At the r2SCAN+rVV10 level, a hexagonal HfB2(0001)/rhombohedral Bi2Se3(0001) junction shows a minimum distance across the interface d_min of 2.59 Å and an interface dipole Δ of -0.38 eV.